Simulation summary

* AgBiZrS4 (Imma): r²SCAN hydrostatic pressure coefficient of the energy gap -61.1 meV/GPa, theoretical band gap volume deformation potential 3.86 eV, theoretical derivative of the smallest direct gap with respect to ln V 3.94 eV, bulk modulus −V(∂P/∂V) 63.1 GPa
* Sc2ZnGa5 (Pbam): r²SCAN intensity reflection coefficient at 450 nm 70 %, intensity reflection coefficient at 550 nm 70 %, intensity reflection coefficient at 633 nm 68 %, intensity reflection coefficient at 650 nm 67 %